compound & space group & method & bulk modulus B$_{0}$ [GPa] \\
\hline
SrIr$_{2}$Si$_{2}$ (strontium iridium silicide) & I4/mmm & PET-OMAD-S (machine-learned potential) & 115 \\
CaIrCoSi$_{2}$ (calcium iridium cobalt silicide) & I$\bar{4}$m2 & PBEsol & 139 \\
Sn3STe2 & Cm & PET-OMat-S (machine-learned potential) & 29 \\
Cu3PTe4 & P-43m & PET-OMat-S (machine-learned potential) & 55 \\
K$_{2}$CdThS$_{4}$ (potassium cadmium thorium sulfide) & P2/m & PET-MAD-S 1.6+D3(BJ) (machine-learned potential) & 46 \\
Pt$_{4}$Cu intermetallic & I4/mmm & PBEsol & 262 \\
Sn3Ge3Se2S2Te2 & Cm & PET-OMAD-S (machine-learned potential) & 40 \\
BeCdSn$_{2}$As$_{4}$ (beryllium cadmium tin arsenide) & I$\bar{4}$ & PBEsol & 60 \\
Sr3Ca3Ag4Zn2 & C2/m & PET-OMAD-S (machine-learned potential) & 34 \\
La$_{2}$PtZnN (lanthanum platinum zinc nitride) & P4/mmm & PET-OMat-S (machine-learned potential) & 89 \\
W$_{7}$Ag intermetallic & C2/m & EAM (force field) & 256 \\
Rb$_{2}$AsCl$_{5}$ & I4mm & PBEsol & 12 \\
In2SbAs & P-4m2 & PBEsol & 49 \\
Ti$_{4}$Cd$_{3}$Hg intermetallic & I4/mmm & PBEsol & 103 \\
Sc$_{2}$CuRu intermetallic & P4/mmm & PET-OMAD-S (machine-learned potential) & 118 \\
Zn$_{2}$SeTe & P3m1 & PBEsol & 57 \\
BeSnSb$_{2}$ (beryllium tin antimonide) & I$\bar{4}$2d & r2SCAN & 52 \\
Fe$_{2}$Pt$_{3}$Ni intermetallic & C2/m & PET-OMat-S (machine-learned potential) & 228 \\
KIrF$_{6}$ (potassium iridium fluoride) & R$\bar{3}$m & SevenNet-0 (machine-learned potential) & 17 \\
Tl2AgIrCl6 & P-3m1 & PET-OMat-S (machine-learned potential) & 10 \\
BaMg$_{3}$Se$_{4}$ (barium magnesium selenide) & P6$_{3}$/mmc & PBEsol & 56 \\
Ba$_{2}$Y$_{2}$Ag$_{2}$S$_{2}$TeSe$_{3}$ & Cm & PBEsol & 52 \\
Pt$_{5}$Ga intermetallic & C2/m & MACE-MPA-0 (machine-learned potential) & 221 \\
HgZnSeS & Cc & PET-OMAD-S (machine-learned potential) & 61 \\